Compound; Symmetry; Case; Theory; Remark; E_vac − E_VBM [eV]
DyRbO2; R-3m, #166; (10-14)-oriented surface; DFT (r2SCAN); 4f levels left out; 3.73
K3BrCl2; Immm, #71; (001)-oriented surface; r²SCAN+rVV10; -; 6.17